Computed values

Compound & Symmetry & Functional & G-modulus [GPa] & Young modulus [GPa] & Transverse contraction ratio & D_calc [g cm⁻³] & Bulk modulus [GPa] & A_U & lab value \\
\hline
ZrV4S8 & P63/mmc & r²SCAN & 53.8 & 128 & 0.19 & 3.96 & 67.5 & 0.11 & - \\
MnFe(PO4)2 & Pmn2_1, No. 31 & r2SCAN+U & 45.9 & 107 & 0.16 & 3.61 & 52.5 & 0.83 & - \\
Mg3MnSe4 & P-43m, No. 215 & r2SCAN+rVV10 & 16.4 & 44.4 & 0.36 & 3.57 & 51.9 & 1.2 & - \\
Ba2Pt6SnSi & C2/m, No. 12 & r²SCAN & 36.2 & 97.5 & 0.35 & 11.7 & 106 & 0.42 & - \\
1T-TiSe2 & - & r2SCAN+rVV10 & 25.1 & 61.2 & 0.22 & 5.17 & 30.8 & 2.6 & density 5.26 g/cm³ (hexagonal) \\
Mg2Pd & I4/mcm & r²SCAN & 31.2 & 81.0 & 0.30 & 4.57 & 66.8 & 0.87 & - \\
La2NiPt3In2 & P3m1, No. 156 & r²SCAN & 32.0 & 84.6 & 0.32 & 11 & 74.3 & 0.37 & - \\
Ni2TaAl & P6_3/mmc, No. 194 & r²SCAN & 106 & 271 & 0.28 & 10.2 & 208 & 0.12 & - \\
Ca5Zn4 & C2/m & r²SCAN & 8.4 & 22.8 & 0.36 & 3.07 & 21.3 & 28 & - \\
YHfFe4 & F-43m, No. 216 & r²SCAN & 71.9 & 181 & 0.26 & 8.77 & 124 & 0.10 & - \\
Ta9O21(AsO4) & I-4 & r²SCAN & 85.8 & 224 & 0.30 & 7.41 & 189 & 1.4 & - \\
Y2RhAu & Amm2, No. 38 & r²SCAN & 30.5 & 82.8 & 0.36 & 8.85 & 94.5 & 0.82 & - \\
Ta3Ru5 & Cmmm, No. 65 & r²SCAN & 119 & 314 & 0.31 & 14.3 & 281 & 0.44 & - \\
SrNi2Si2N & I4/mmm & r²SCAN & 61.7 & 161 & 0.30 & 5.27 & 129 & 0.32 & - \\
ScTaP & Pnma, No. 62 & r²SCAN & 103 & 254 & 0.23 & 8.40 & 158 & 0.17 & - \\
Hf2Ti4TaNb2 & P-1, No. 2 & r²SCAN & 45.0 & 121 & 0.34 & 8.99 & 130 & 1.2 & - \\
TaNbIr2Ge2 & Pm, No. 6 & r²SCAN & 84.7 & 224 & 0.32 & 12.4 & 211 & 0.31 & - \\
NiCu4Al5 & C2/m & r²SCAN & 78.2 & 196 & 0.26 & 5.54 & 133 & 0.22 & - \\
Y2RuZn16 & R3m, No. 160 & r²SCAN & 51.3 & 131 & 0.28 & 7.50 & 98.6 & 0.08 & - \\
SrAg11Zn & C2/m, No. 12 & r²SCAN & 24.3 & 66.4 & 0.37 & 9.01 & 82.9 & 0.69 & - \\
cubic Laves phase YIr2 & - & r²SCAN & 91.7 & 241 & 0.31 & 14.7 & 214 & 0.21 & - \\
MgGeSe2 & P-3m1 & r²SCAN & 37.6 & 94.2 & 0.25 & 4.82 & 63.4 & 0.39 & - \\
MnPt12In3 & P4/mmm, No. 123 & r²SCAN & 66.6 & 181 & 0.36 & 17.9 & 220 & 0.39 & - \\
Zr2NbZn & P4/mmm & r²SCAN & 31.6 & 86.5 & 0.37 & 7.30 & 109 & 3.6 & - \\